tricarbonyl(1,3-cyclohexadiene)ruthenium adsorbed on bare W(110), coverage 0.88 per nm², intact / r²SCAN+rVV10 (remark: partly dissociated, with a bond stretched by over 18%) / largest change in carbon-hydrogen bond length on adsorption: 0.087 Å